Computed values

When rhombohedral Br3La4Rh2 in R-3m is calculated with r2SCAN+D4, the shear modulus is 14 GPa and the Young's modulus is 35 GPa.

We ran r²SCAN on ScNb3C4 in C2/m and found that its shear modulus is 204 GPa and its Young's modulus is 492 GPa.

We ran r²SCAN on orthorhombic CO2Sc3 in Immm and found that its shear modulus is 137 GPa and its Young's modulus is 329 GPa.

When cubic Br8Na6Sr in Fm-3m is calculated with r²SCAN, the shear modulus is 11 GPa and the Young's modulus is 28 GPa.

We ran PBEsol on monoclinic O7Sc5 in C2/m and found that its shear modulus is 93 GPa and its Young's modulus is 240 GPa.

We ran r2SCAN+rVV10 on tetragonal AcGe3Pt in I4mm and found that its shear modulus is 51 GPa and its Young's modulus is 131 GPa.

When trigonal AsGd3S2 in P-3m1 is calculated with r2SCAN+rVV10, the shear modulus is 57 GPa and the Young's modulus is 142 GPa.

When monoclinic Ta5W in C2/m is calculated with r²SCAN, the shear modulus is 73 GPa and the Young's modulus is 198 GPa.

We ran r²SCAN on tetragonal Al4NiZn in P4/mmm and found that its shear modulus is 59 GPa and its Young's modulus is 147 GPa.

When Fe3AlC in R-3m is calculated with r²SCAN, the shear modulus is 83 GPa and the Young's modulus is 212 GPa.

When orthorhombic Al6Pd5 in Immm is calculated with r²SCAN, the shear modulus is 62 GPa and the Young's modulus is 163 GPa.

When triclinic NiO10Te2V2 in P-1 is calculated with r2SCAN+U, the shear modulus is 56 GPa and the Young's modulus is 133 GPa.

We ran r²SCAN on pyrite-type N2Pd and found that its shear modulus is 41 GPa and its Young's modulus is 103 GPa.

When orthorhombic Sc5Sn4 in Cmce is calculated with r²SCAN, the shear modulus is 34 GPa and the Young's modulus is 87 GPa.

We ran r²SCAN on La2Pd21P6 in Fm-3m and found that its shear modulus is 39 GPa and its Young's modulus is 108 GPa.

When cubic BaHfO6SrZr in F-43m is calculated with r2SCAN+rVV10, the shear modulus is 103 GPa and the Young's modulus is 258 GPa.